Simulation summary

Formula & Symmetry & Theory & E_f [eV/atom] \\
\hline
InGa3Al4Se8 & P3m1 & MACE-MPA-0+D3(BJ) (machine-learned potential) & -0.62 \\